Calculated properties

| Crystal | Symmetry | System | Functional | Remark | Result |
|---|---|---|---|---|---|
| wurtzite GaN | P63mc | gallium–nitrogen divacancy (Vac(Ga)–Vac(N)), charge +2, spin 1, about Cs symmetry, nucleus: N with 3 Ga at 1.87 to 1.89 Å, 3.39 Å from the atom with the most spin | r2SCAN on HSE06 geometries | in a test radical the isotropic part was over 25% off the all-electron value | a_iso(¹⁴N) 15.5 MHz; ¹⁴N dipolar HFCC A_dip (A∥ = A_iso + 2A_dip) 5.04 MHz |
| wurtzite AlN | - | Ge-for-N substitution (Ge(N)), charge +2, spin 3/2, about C3v symmetry, nucleus: N with 4 Al at 1.86 to 1.90 Å, 2.96 Å from the atom with the most spin, mean of 3 alike | PBEsol on HSE06 geometries | - | a_iso(¹⁴N) 4.92 MHz; ¹⁴N dipolar HFCC A_dip (A∥ = A_iso + 2A_dip) 1.76 MHz; e²Qq/h (¹⁴N) -0.26 MHz; local spin population from Voronoi analysis 0.106 electrons |
| orthorhombic Si2N2O | Cmc21 | oxygen–silicon divacancy (Vac(O)–Vac(Si)), charge 0, spin 1, about C1 symmetry, nucleus: N with 2 Si at 1.65 to 1.66 Å, 3.04 Å from the atom with the most spin | HSE06 | the ground state is unsure | a_iso(¹⁴N) 27.3 MHz; ¹⁴N dipolar HFCC A_dip (A∥ = A_iso + 2A_dip) 4.80 MHz; e²Qq/h (¹⁴N) -1.86 MHz; asymmetry parameter η 0.52; local spin population from Voronoi analysis 0.209 electrons; s-projected spin magnetization within the atom's PAW sphere 0.021 electrons |
| beta-Si3N4 | P63/m | Al on Si's site next to interstitial O, charge 0, spin 1/2, about C1 symmetry, nucleus: N with 1 O at 1.44 Å, 2 Si at 1.78 to 1.81 Å and 1 Al at 1.99 Å, 1.44 Å from the atom with the most spin | r2SCAN on HSE06 geometries | in a test radical the isotropic part was over 25% off the all-electron value | a_iso(¹⁴N) 3.21 MHz; ¹⁴N dipolar HFCC A_dip (A∥ = A_iso + 2A_dip) 3.37 MHz |
| c-In2O3 | - | N-for-O substitution complexed with a N-for-O substitution (N(O)–N(O)), charge +3, spin 1/2, about C1 symmetry, nucleus: N with 1 N at 1.18 Å and 2 In at 2.40 to 2.45 Å, part of the defect and with the most spin | DD-PBE0 on HSE06 geometries | - | a_iso(¹⁴N) 7.48 MHz; ¹⁴N dipolar HFCC A_dip (A∥ = A_iso + 2A_dip) 24.1 MHz; e²Qq/h (¹⁴N) 5.08 MHz; local spin population from Voronoi analysis 0.429 electrons |